Calculated properties

With r²SCAN, we obtain for the Mn_Cu–P_Cu defect pair in Cu (copper) (space group No. 225) (separated by 2.56 Å, their lattice sites by 2.53 Å, 4 host atoms adjacent to both, 108-site supercell) (remark: this method missed its lab check on indium's pairs in Cu and Ag) an E_b (positive if bound) of 0.073 eV.
With HSE06, we obtain for substitutional Be on the Al site neighboring substitutional Hf on the Al site (BeAl–HfAl) in AlN (aluminium nitride) (charge -1, spin 1/2, about C1 symmetry, nucleus: Al with 4 N at 1.88 to 1.92 Å, 3.0 Å from the atom with the most spin) (remark: the isotropic part lacks core polarization) an isotropic hyperfine parameter a for ²⁷Al of 2.69 MHz and a ²⁷Al dipolar hyperfine coupling b (A_∥ = a_iso + 2b) of 6.29 MHz.
Calculations on an O atom (bonded to 2 In and 2 Zn; 2.93 Å from the defect) at interstitial H (charge +1; as a hydroxyl; nearest metals Zn at 2.3 Å, Zn at 2.3 Å, Zn at 2.6 Å, In at 2.6 Å and In at 2.8 Å) in a-In-Zn-O (cation ratio In:Zn = 1:1) with r²SCAN (remark: not checked against measurements; a learned potential made the glass; without the cell's charged background, about 0.2 eV higher per unit of positive charge; with the core hole its sign may differ) yield an O 1s binding energy shift without final-state effects, relative to the O average in the defect-free film of 0.16 eV and an O 1s binding energy shift without final-state effects, relative to the same atom in the absence of the defect of -0.15 eV.
With r2SCAN on HSE06 geometries, we obtain for substitutional La on the Hf site neighboring a missing O atom (LaHf–VO) in hafnon (hafnium orthosilicate) (charge +2, spin 1/2, about C1 symmetry, nucleus: O with 1 Si at 1.65 Å and 2 Hf at 2.10 to 2.88 Å, with the most spin) (remark: the defect's images may have set the spin's place) an e²qQ/h for ¹⁷O of -8.08 MHz and a net unpaired spin inside the atomic Voronoi polyhedron of 0.509 electrons.
With HISS, we obtain for the oxygen vacancy after N addition in the near-interface region of Al2O3 (amorphous) on In2O3(001) (bixbyite) (at a depth of 2.4 Å from interface 1 in bixbyite In2O3) (remark: one site in one model; a metastable level in HSE06; the defect moves or rebonds away from this site; includes a wider rearrangement of the stack; the same calculation in HSE06 missed its lab check) a (+3/+2) charge-transition level measured from the valence-band top of bixbyite In2O3 of 2.78 eV.
With r2SCAN on HSE06 geometries, we obtain for Ni on La's site in hexagonal La2O3 (space group P-3m1) (charge -1, spin 1, about C3v symmetry, nucleus: La with 7 O at 2.35 to 2.82 Å, 5.38 Å from the atom with the most spin) (remark: hardly checked against measurements for such a metal; the isotropic part lacks core polarization) an isotropic hyperfine constant a_iso of ¹³⁹La of 0.75 MHz and a b(¹³⁹La) (A∥ = a_iso + 2b) of 0.44 MHz.
With PBEsol on r2SCAN geometries, we obtain for Au diffusion via vacancies in RhAl (rhodium aluminide) (space group No. 221) (substituting for Al, as a complex with a vacant Al site) (remark: not checked against measurements; activation energies built on it missed their lab check) an activation energy for migration in three dimensions of 2.70 eV and an E_saddle,max (solute hops) − E_min (solute–vacancy pair) of 2.70 eV.
With r2SCAN-D4/SMD//B3LYP-D4, we obtain for the aqueous cleavage of the Si-Sb bond of SiF3-SbH2 (a cluster model of antimony-doped silicon) by F⁻ (with 3 extra explicit water molecules and 1 M etchant, via an associative route) (remark: this method missed its lab check; no saddle was found, so a constrained structure stands in for it) a Gibbs energy of activation Δ‡G for TS1 measured from the isolated reactants (formation of the Si-F bond, 25 °C) of 32.1 kJ/mol.
Calculations on the reaction of H3O⁺(aq) with the ZnSe model cluster Zn(OH)(H2O)2-SeH that hydrolyzes the Zn–Se bond (hydrolytic pathway, 1 M etchant, 3 added explicit waters) with LC-ωPBE-D3(BJ)/SMD//B3LYP-D4 (remark: this method missed its lab check; the metal has fewer neighbors than in many solids, so may react far more easily than its film; the metal may hold too few waters; ωB97M-V's barriers on metals are below measured ones) yield an activation free energy at 25 °C (largest rise from the reactants or any earlier minimum) of 51.3 kJ/mol and a log10 of the Eyring rate constant per bond (s⁻¹) at 25 °C and 1 M etchant of 3.8.
With DD-PBE0 on HSE06 geometries, we obtain for Mo on In's site next to Si on In's site in bixbyite In2O3 (space group Ia-3) (charge +2, spin 1, on the In site with 6 O at a mean 2.19 Å and the In site with 6 O at a mean 2.19 Å, about C1 symmetry, nucleus: In with 6 O at 2.11 to 2.35 Å, 3.42 Å from the atom with the most spin) an indium-115 quadrupole coupling constant eQV_zz/h of 218 MHz and a net unpaired spin inside the atomic Voronoi polyhedron of 0.007 electrons.
With dielectric-dependent range-separated hybrid r2SCAN, we obtain for OH2 substituting for Se in freestanding monolayer 2H-WSe2 (remark: such values missed their lab check) a transition level ε(2+/1+) measured from the VBM of 0.47 eV, a transition level ε(2+/1+) measured down from the CBM of 2.11 eV and a vacuum-referenced (+2/+1) charge transition level of -5.30 eV.
With r2SCAN ΔSCF on r2SCAN+rVV10 geometries, we obtain for an N atom (in C8H24N4Ta; bonded to 2 C and Ta) of the adsorbed product of the step Ta(NMe2)5 → Ta(NMe2)4* + NMe2* on W(110) (clean surface) (surface coverage 0.88 nm⁻²) (remark: not checked against measurements; the product may have lower forms; the hole is probably overscreened in this small cell; a charge-transfer final state, so the main line may lie higher) a core-level N 1s binding-energy shift (relative to N bonded to 2 C and Ta in gaseous Ta(NMe2)5, a mean over 5 such atoms, after adding the adsorbate-free surface's work function) of 0.63 eV and a final-state (screening) part of the N 1s shift (relative to N bonded to 2 C and Ta in gaseous Ta(NMe2)5, a mean over 5 such atoms, after adding the adsorbate-free surface's work function) of -1.61 eV.
Calculations on an O vacancy with added 2 H near the interface of SiO2 on Si(001) (model 3) (0.3 Å into the Si from interface 1) with HSE06 (remark: one site in one model; one charge is only metastable; this method missed its lab check) yield a (+2/0) charge transition level above the Si VBM of -0.62 eV and a (+1/0) charge transition level above the Si VBM of -1.45 eV.
Calculations on the reaction Rh(CH2CHCH2)(CO)2* → Rh(CH2CHCH2)(CO)* + CO* on Si-terminated MnP-type RhSi(011) (axes b < a < c) precovered with 7.6 Cl per nm² (supercell area of 1.58 nm²) with harmonic transition-state theory on optB88-vdW//rev-vdW-DF2 (remark: the same calculation in rev-vdW-DF2 missed its lab check on clean surfaces' barriers; the layer rearranges into a higher form than its reference, and a lower one may exist; may be too fast, as any rise to the separated fragments isn't counted) yield a log₁₀ of the forward rate constant k_f (s⁻¹) at 200 °C of 12.7, a log₁₀ of the forward rate constant k_f (s⁻¹) at 300 °C of 12.9, a log₁₀ of the forward rate constant k_f (s⁻¹) at 400 °C of 13.1 and a log₁₀ of the reaction probability per gas-surface collision at 300 °C, without blocking by the layer of 0.0.
With r²SCAN, we obtain for a Zn atom (bonded to 3 O and 1 H; to 4 O without the defect; 1.66 Å from the defect) at an O vacancy with one H 3.5 Å away (charge -1; as H on metal; the missing O was bonded to 1 In and 3 Zn; the metals nearest to the vacant site are In at 1.6 Å, In at 1.8 Å, Zn at 2.0 Å, Zn at 3.6 Å and In at 3.9 Å) in amorphous InGaZnO4 (cooled at 270 K/ps) (remark: such values missed their lab check; a learned potential made the glass; metals trap two of the electrons, and in HSE06 such forms are almost never as stable as charge +1; includes a lasting rearrangement of the glass) a ⁶⁷Zn C_Q of 20.7 MHz and a η_Q of 0.51.
With harmonic transition-state theory on rev-vdW-DF2, we obtain for Br loss from MoO2Br2* to give MoO2Br* and Br* on the Si-terminated (110) facet of Mo3Si already carrying 5.9 I adatoms per nm² (supercell area of 1.35 nm²) (remark: this method missed its lab check on clean surfaces' barriers; the layer rearranges into a higher form than its reference, and a lower one may exist; the barrier may be far too high, as the path may not begin at the reactant's lowest pose; only an estimate, as no saddle converged; may be too fast, as any rise to the separated fragments isn't counted) a log₁₀ of the forward rate constant k_f (s⁻¹) at 200 °C of 8.5, a log₁₀ of the forward rate constant k_f (s⁻¹) at 300 °C of 9.2 and a log₁₀ of the forward rate constant k_f (s⁻¹) at 400 °C of 9.7.
With G0W0 from r2SCAN + r2SCAN relaxation energies, we obtain for interstitial Cu (Cu_{i}) in Zn4SeS3 (space group No. 215) (alloy with an ordered atomic arrangement) (remark: a lower state may be missing; less sure for a partly filled d or f shell; a charge may not be stable; the host's gap may be too narrow; not converged with the cell's size; not checked against measurements) a transition level ε(1+/1-) measured from the VBM of 3.30 eV.
Calculations on Y,P co-doped antipolar orthorhombic Pbca Hf0.5Zr0.5O2 with 3.12% Y and 3.12% P on the cation sites (0 GPa, Hf15Zr15YPO64 quasirandom supercell, single configuration) with r2SCAN+rVV10 yield an average AIM (Bader) charge of Y of 2.25 e, an average AIM (Bader) charge of Hf of 2.73 e, an average AIM (Bader) charge of Zr of 2.69 e, an average AIM (Bader) charge of P of 3.83 e and an average AIM (Bader) charge of O of -1.36 e.
Calculations on the Si2H6* → SiH3SiH2* + H* elementary reaction on Si-terminated PtSi ((011) facet, axes b < a < c) with an Cl precoverage of 6.3 per nm² (supercell area of 1.58 nm²) with rev-vdW-DF2 (remark: this method missed its lab check on clean surfaces' barriers) yield an activation energy (E_a) relative to the adsorbed reactant state of 0.49 eV and an apparent activation energy relative to the gas-phase reactant of 0.22 eV.
With TASK, we obtain for an N vacancy decorated with 2 H atoms in the interfacial region of Si3N4 on Si(001) (at a depth of 2.1 Å in amorphous Si3N4 from interface 1) (remark: one site in one model; one charge is only metastable; includes a wider rearrangement of the stack; the defect moves or rebonds away from this site; the same calculation in HSE06 missed its lab check) a (+3/-1) charge transition level above the Si VBM of -0.21 eV and a (0/-1) charge transition level above the Si VBM of -0.92 eV.
With r²SCAN, we obtain for an O atom (neighbours In at 2.03 Å (which has 4 O), Zn at 2.05 Å (5 O), In at 2.09 Å (4 O); 2.8 Å from the defect) at an O vacancy holding one H (charge +1; as H on metal; the missing O was bonded to 4 In; nearest metals In at 2.1 Å, In at 2.3 Å, In at 2.5 Å, In at 2.6 Å and Ga at 3.3 Å) in amorphous In-Ga-Zn oxide (In:Ga:Zn = 4:1:1) (remark: not checked against measurements; a learned potential made the glass; without the cell's charged background, about 0.2 eV higher per unit of positive charge; with the core hole its sign may differ) an O 1s binding energy shift without final-state effects, relative to the O average in the defect-free film of 0.31 eV and an O 1s binding energy shift without final-state effects, relative to the same atom in the absence of the defect of 0.67 eV.
With PBEsol on HSE06 geometries, we obtain for substitutional Si on the Al site neighboring substitutional Y on the Al site (SiAl–YAl) in α-aluminium oxide (space group No. 167) (charge 0, spin 1/2, about C3 symmetry, nucleus: Al with 6 O at 1.83 to 2.01 Å, 3.39 Å from the atom with the most spin, mean of 3 alike) (remark: this charge is never the stable one; the isotropic part lacks core polarization) an isotropic hyperfine parameter a for ²⁷Al of 9.79 MHz and a ²⁷Al dipolar hyperfine coupling b (A_∥ = a_iso + 2b) of 0.64 MHz.
With HSE06 on r2SCAN geometries, we obtain for a Zn atom (bonded to 4 O; 3.94 Å from the defect) at an O vacancy with one H 2.8 Å away (charge -1; as H on metal; the missing O was bonded to 1 Ga and 2 Zn; the metals nearest to the vacant site are Zn at 1.5 Å, Ga at 1.6 Å, Zn at 1.9 Å, Zn at 3.2 Å and Zn at 3.5 Å) in a-Ga-Zn-O (cation ratio Ga:Zn = 1:5) (remark: such values missed their lab check; a learned potential made the glass; metals trap two of the electrons, and in HSE06 such forms are almost never as stable as charge +1; the sign means little, as η is near 1) a ⁶⁷Zn C_Q of 21.4 MHz.
With DD-PBE0 on HSE06 geometries, we obtain for a substitutional Zn dopant neighboring interstitial Li (Zn_{Si}–Li_{i}) in Si (elemental silicon) (charge 0, spin 1/2, about C1 symmetry, nucleus: Si with 4 Si at 2.36 to 2.37 Å, 5.91 Å from the atom with the most spin) (remark: probably depends on the cell's size; the isotropic part lacks core polarization) an isotropic hyperfine interaction with the ²⁹Si nucleus of -5.17 MHz and a ²⁹Si anisotropic HFCC A_aniso (A∥ = A_iso + 2A_aniso) of -4.24 MHz.